Simulation summary

According to r²SCAN, SrHfNb2O8 [C2/m] (remark: doubtful) has a reciprocal of the direction-averaged inverse hole effective mass of 2.083 m_0. At the MS0 level, Na2Be2SbAs [P-6m2] (1:1 superlattice) shows a reciprocal of the direction-averaged inverse hole effective mass of 0.334 m_0.